Calculated properties

## Cs2CuBrCl6 (I4/mmm), +3% shear strain between [001] and [100]
CAM-B3LYP results
calculated electronic band gap: 4.17 eV

## MgTiTe2 (P63/mmc), on the lattice of MgZrTe2
PBEsol+DMFT results
calculated electronic band gap: 0.00 eV

## BaCaMn4Bi4 (Pm)
GGA-PBEsol results
remark: not the ground state
calculated electronic band gap: 0.00 eV

## Mg6BiSbN (F-43m), +3% biaxial strain in the (001) plane, other dimensions held
SG4 results
calculated electronic band gap: 0.00 eV

## Mg3HgZnS5 (R3m)
SCAN results
calculated electronic band gap: 1.54 eV

## LaPdIn2Si (I4mm)
HSE06 hybrid DFT results
calculated electronic band gap: 0.00 eV

## LaIrGa2 (Cmcm)
HSE06 hybrid DFT results
calculated electronic band gap: 0.00 eV

## Cs6O2ClBr (Cmmm), on the lattice of Rb6O2ClBr
HSE06 hybrid DFT results
calculated electronic band gap: 2.02 eV